Simulation summary

Crystal & Space group & Method & Remark & Result \\
\hline
indium(III) tungstate & Pbcn, orthorhombic & hybrid DFT (HSE06) & - & theoretical direct gap E$_g$,dir 6.247 eV \\
trichromium silicide & Fm$\bar{3}$m, cubic & DFT (LDA) & - & bulk modulus B$_0$ 257 GPa \\
CoAg & P4/nmm & MACE-MPA-0 (machine-learned potential) & - & elastic stiffness c44 50.93 GPa; ν$_{VRH}$ 0.337; longitudinal wave speed c$_L$ in a polycrystal 4.145 km/s; transverse elastic wave velocity in the polycrystal 2.055 km/s; Debye temperature Θ$_D$ from the average sound velocity 280.4 K \\
SrCu$_2$Se$_2$ & C2/c, monoclinic & DFT-PBEsol & without LO-TO splitting & ω$_{max}$(Γ) 264 1/cm \\